First-principles data

Task: estimate the PBE result for HfTiO4 in C2/m (+3% uniaxial strain along [010], other dimensions held).
Answer: energy relative to the unstrained structure 10.90 meV atom⁻¹ and uniaxial stress (tension positive) 8.588 GPa

Task: estimate the PET-OMAD-S (machine-learned potential) result for NiAs-type PtSb in P63/mmc (-2% biaxial strain in the (0001) plane).
Answer: energy relative to the unstrained structure 8.917 meV atom⁻¹ and avg. in-plane stress (+ = tension) -3.474 GPa

Task: estimate the SevenNet-0 (machine-learned potential) result for BaCa2PbO in P4/mmm (+0.5% biaxial strain in the (100) plane).
Answer: energy relative to the unstrained structure 0.246 meV atom⁻¹ and avg. in-plane stress (+ = tension) 0.282 GPa

Q: What does MACE-MPA-0 (machine-learned potential) give for NaBiO2 in C2/c, #15 (uniaxial strain ε = -0.75% along [001])?
A: The energy relative to the unstrained structure is 0.305 meV atom⁻¹ and the uniaxial stress (tension positive) is -0.825 GPa.

Task: estimate the PET-OMat-S (machine-learned potential) result for ordered W0.5Mo0.5CoAl2 in Pmm2, #25 ((001) biaxial strain, ε = -1%) (remark: not the ground state).
Answer: energy relative to the unstrained structure 2.001 meV atom⁻¹ and avg. in-plane stress (+ = tension) -2.461 GPa

Q: What does PBEsol give for SnSi5C6 in P3m1, #156 (uniaxial [1-100] strain of -3%, laterally clamped)?
A: The energy relative to the unstrained structure is 14.24 meV atom⁻¹ and the uniaxial stress (tension positive) is -13.67 GPa.

Q: What does PBE give for HgZn2Sn3P6 in P-4m2 (+2% biaxial strain in the (110) plane)?
A: The energy relative to the unstrained structure is 5.059 meV atom⁻¹ and the avg. in-plane stress (+ = tension) is 1.711 GPa.

Q: What does PBE give for BaGeF6 in R-3m, #166 ((0001) biaxial strain, ε = +0.8%)?
A: The energy relative to the unstrained structure is 0.746 meV atom⁻¹ and the avg. in-plane stress (+ = tension) is 0.739 GPa.

Q: What does MACE-MPA-0+D3(BJ) (machine-learned potential) give for LaYO3 in P3m1, #156 ((10-10) plane strained biaxially by +4.5%, remaining dimensions unchanged)?
A: The energy relative to the unstrained structure is 43.42 meV atom⁻¹ and the avg. in-plane stress (+ = tension) is 9.387 GPa.

Q: What does PBE give for rock salt YN (uniaxial [110] strain of -4.5%, laterally clamped)?
A: The energy relative to the unstrained structure is 33.88 meV atom⁻¹ and the uniaxial stress (tension positive) is -16.63 GPa.

Q: What does PET-MAD-S 1.6+D3(BJ) (machine-learned potential) give for a sheet of Sb2SSeI2 (-3% biaxial strain in its plane)?
A: The energy relative to the unstrained structure is 5.540 meV atom⁻¹ and the mean in-plane stress (σxx + σyy)/2 (negative in compression) is -1.038 N/m.

Q: What does r2SCAN give for ordered HgS0.5Te0.5 in P-4m2, #115 ((001) biaxial strain, ε = +0.5%)?
A: The energy relative to the unstrained structure is 0.188 meV atom⁻¹ and the avg. in-plane stress (+ = tension) is 0.196 GPa.

Q: What does PET-MAD-S 1.6 (machine-learned potential) give for LuF3 in P-3m1 (-1.2% biaxial strain in the (0001) plane)?
A: The energy relative to the unstrained structure is 2.762 meV atom⁻¹ and the avg. in-plane stress (+ = tension) is -2.761 GPa.

Q: What does PBEsol give for Na3As-type Na3Sb ((11-20) biaxial strain, ε = -2.4%)?
A: The energy relative to the unstrained structure is 6.734 meV atom⁻¹ and the avg. in-plane stress (+ = tension) is -1.300 GPa.

Task: estimate the PET-OMat-S (machine-learned potential) result for AuNiPdSn in P3m1 (-3% biaxial strain in the (11-20) plane).
Answer: energy relative to the unstrained structure 11.50 meV atom⁻¹ and avg. in-plane stress (+ = tension) -3.596 GPa

Task: estimate the PET-OMat-S (machine-learned potential) result for BaSrBi in Imm2 (-3.6% biaxial strain in the (100) plane, other dimensions held).
Answer: energy relative to the unstrained structure 23.58 meV atom⁻¹ and avg. in-plane stress (+ = tension) -2.633 GPa

Task: estimate the LDA result for Pt2Pd2GeSi3 in Pm (-4.5% biaxial strain in the (001) plane, other dimensions held) (remark: doubtful).
Answer: energy relative to the unstrained structure 87.37 meV atom⁻¹

Task: estimate the LDA result for B1 LiCl ((111) biaxial strain, ε = +2%).
Answer: energy relative to the unstrained structure 3.165 meV atom⁻¹ and avg. in-plane stress (+ = tension) 1.615 GPa

Task: estimate the GFN1-xTB (tight binding) result for In7P4As3 in Cm, #8 ((001) biaxial strain, ε = -1.2%).
Answer: energy relative to the unstrained structure 2.302 meV atom⁻¹ and avg. in-plane stress (+ = tension) -1.140 GPa

Q: What does MACE-MPA-0 (machine-learned potential) give for spinel Na2WO4 ((001) plane strained biaxially by +2.4%, remaining dimensions unchanged)?
A: The energy relative to the unstrained structure is 5.259 meV atom⁻¹ and the avg. in-plane stress (+ = tension) is 2.227 GPa.

Task: estimate the MACE-MPA-0 (machine-learned potential) result for Fe2Co3Ni3 in P4mm (+1.5% biaxial strain in the (110) plane).
Answer: energy relative to the unstrained structure 5.323 meV atom⁻¹ and avg. in-plane stress (+ = tension) 4.969 GPa

Task: estimate the SevenNet-0 (machine-learned potential) result for Au2In6Sn in P-3m1, #164 ((0001) plane strained biaxially by +2.4%, remaining dimensions unchanged).
Answer: energy relative to the unstrained structure 7.321 meV atom⁻¹ and avg. in-plane stress (+ = tension) 1.705 GPa

Task: estimate the PBE result for hexagonal close-packed Ag ((0001) biaxial strain, ε = -2%) (remark: doubtful).
Answer: energy relative to the unstrained structure 7.986 meV atom⁻¹

Q: What does LDA give for cubic antiperovskite Na3OCl ((001) biaxial strain, ε = -2%)?
A: The energy relative to the unstrained structure is 4.864 meV atom⁻¹ and the avg. in-plane stress (+ = tension) is -2.285 GPa.